Calculated properties

* Li-Hf-Cu compound LiHfCu2 [I-42m]: DFT-PBEsol cell volume per atom 14.8 Å^3/atom
* Br2Ca3Si [I4/mmm]: r²SCAN+rVV10 cell volume per atom 27.9 Å^3/atom
* Nb3Cu [P4/nmm], (110) surface: DFT-r2SCAN surface energy 2.16 J m⁻²
* samarium ruthenium silicide SmRu2Si2 [P2_1/m], (001) face: DFT-r2SCAN surface energy 1.63 J m⁻²
* monoclinic vaterite (CCaO3) [C2/c]: DFT-r2SCAN crystal density 2.66 g/cc, energy relative to the most stable decomposition products 7 meV/atom, cohesive energy 6.07 eV/atom; vs expt.: CCaO3 (R-3c): cohesive energy 2849.3 kJ/mol (298 K, enthalpy of atomisation at 298.15 K); CCaO3 (calcite, R-3c): density 2.71 g/cm³ (at STP)
* half-Heusler MnNiSb [F-43m]: DFT-r2SCAN bulk modulus B 111 GPa
* copper gallium germanide Cu6GaGe [P-6m2], (20-21) face: DFT-r2SCAN surface energy 1.30 J m⁻²
* silver antimonide Ag5Sb [Pmmn]: DFT-r2SCAN cell volume per atom 18.6 Å^3/atom
* Ba4Sr2C9 [C2/m], (130) surface: r²SCAN+rVV10 surface energy 0.84 J m⁻²
* IrNbO32Sr16Ti6 [P-1]: r²SCANh formation energy -3.21 eV/atom
* Cs2Cu3O2Br [P-3m1], (01-12) surface: r²SCAN+rVV10 (remark: may be polar) surface energy 0.52 J m⁻²
* BaSSbTh [P4/nmm]: DFT (LDA) cell volume per atom 30.3 Å^3/atom